| compound | symmetry | observed | method | remark | calculated energy gap [eV] |
|---|---|---|---|---|---|
| rhombohedral K3Np3SnS8 | No. 166 | - | DFT-HSE06 | - | 0.00 |
| orthorhombic SrAg2SiS4 | No. 23 | SrAg2SiS4 (tetragonal, I-42m): band gap 2.08 eV | DFT-HSE06 | - | 1.71 |
| RbKSiTe2S | C2/m | - | r2SCAN+rVV10 | - | 2.00 |
| KBa4F10 | I4/m | - | DFT-HSE06 | - | 0.00 |
| rhombohedral La3ZrAl8 | No. 160 | - | DFT-r2SCAN | - | 0.00 |
| tetragonal Cs2SrP4O12 | No. 82 | - | DFT-HSE06 | - | 7.47 |
| Sr2YIrO6 | Fm-3m | - | DFT-HSE06 | - | 0.66 |
| FeIr2 | C2/m | - | DFT-HSE06 | - | 0.00 |
| orthorhombic NaCdAuTe2 | No. 49 | - | r2SCAN+rVV10 | - | 1.45 |
| monoclinic PtSO4 | No. 9 | - | DFT-HSE06 | - | 3.61 |
| triclinic TlMo2O2Cl7 | No. 2 | - | r2SCAN+U+rVV10 | - | 2.52 |
| Rb3LiPa2S6 | C2/m | - | DFT-HSE06 | - | 2.19 |
| orthorhombic Rb2NiWS4 | No. 70 | - | DFT-HSE06 | - | 1.58 |
| Rb2Ca(SeO3)2 | R-3m | - | DFT-HSE06 | - | 5.88 |
| orthorhombic Gd3YV4O16 | No. 21 | - | DFT-HSE06 | - | 4.50 |
| rhombohedral NaPmIn2I6 | No. 146 | - | DFT-HSE06 | 4f levels left out | 3.24 |
| rhombohedral Cs2NaSc3F12 | No. 166 | - | DFT-HSE06 | - | 8.65 |
| Tl3Mg2USe6 | C2/m | - | DFT-HSE06 | - | 1.58 |
| monoclinic DyTmO2(OH)2 | No. 6 | - | DFT-r2SCAN | 4f levels left out | 4.69 |
| triclinic C9H14N3O10S3Tb | No. 2 | - | DFT-HSE06 | 4f levels left out | 4.48 |
| Sr4RhNbO8 | Cmmm | - | DFT-HSE06 | - | 3.26 |
| C12H16INO2S | P21 | - | DFT-HSE06 | - | 4.82 |
| trigonal Sr3Ga2HfO8 | No. 164 | - | DFT-HSE06 | - | 5.13 |
| SrPdTe | I41md | - | DFT-HSE06 | - | 0.60 |
| TlAgCrCl6 | C2 | - | DFT-HSE06 | - | 1.01 |
| La3PN5 | I4/mcm | - | DFT-HSE06 | - | 0.00 |
| TmRuSi | Pnma | - | DFT-r2SCAN | 4f levels left out | 0.00 |
| monoclinic La5Ag5Zn2 | No. 12 | - | DFT-r2SCAN | - | 0.00 |
| triclinic C6H18MnN4Se3Sn | No. 2 | - | DFT-HSE06 | - | 2.51 |
| Mn2Sb2O7 | Fd-3m | - | DFT-HSE06 | - | 1.68 |
| trigonal SrRuVO6 | No. 143 | - | DFT-HSE06 | - | 2.59 |
| KPbCeBr6 | P-31c | - | DFT-HSE06 | - | 4.83 |